First-principles data

With HSE06, we obtain for a (010) film of Hf2S3 (about 11 Å thick, with Se for the outermost S) a density of states within about 0.2 eV of the Fermi level of 0.289 states/eV per atom.

With r2SCAN, we obtain for neutral N at an interstitial site (N_i) in Ba1 Co4 P4 Y1 (space group P4/mmm, tetragonal) (40-atom supercell) a spin polarisation near the Fermi level of 12.59 %, a net spin moment of the cell of 10.1 μB and a largest spin moment on one atom of 0.728 μB.

Calculations on the (10-10) surface of ScZrIn (space group P63/mmc) (4.3 Å film) with PBEsol (remark: doubtful: the cells may differ in a second way, such as a distortion that only some of them made, so their differences needn't come from the stated change) yield a density of states within about 0.2 eV of the Fermi level of 1.683 states/eV per atom.

Calculations on the (010) surface of Mg2Ir3Zn3 (space group Amm2) (5.9 Å film) with r²SCAN+SOC (remark: doubtful: it includes the strain energy of another functional's geometry) yield a surface energy of 1.65 J/m2.

Calculations on the Ac1 Cu1 O6 Te1(11-20) surface (space group P312, trigonal) (10.4 Å thick) with r2SCAN yield a mean distance to the nearest neighbour of 1.935 Å, a distance between the film's outermost nuclei of 9.553 Å and a shortest distance between two atoms of 1.780 Å.

Calculations on the Ba2 Br2 Hg1 O2(010) surface (space group C2/m, monoclinic) (4.2 Å thick) with MACE-MPA-0+D3(BJ) (machine-learned potential) yield a surface energy of 0.49 J/m2.

Calculations on Ba1 P2 Pd2 Sr1 (space group P-3m1, trigonal) with WC (remark: doubtful: it includes the strain energy of another functional's geometry) yield an energy of formation of -1.05 eV/atom.

Calculations on Ge1 Sc1 Se1 (space group P4/nmm, tetragonal) with r²SCAN+rVV10 yield a calculated band gap of 0.00 eV.